First-principles data

LuAlNb2O8 (space group P1), Ta substituting for Nb (6-fold site), 1 in 6; PET-OMat-S+D3(BJ) (machine-learned potential); substitution energy: -1.1 eV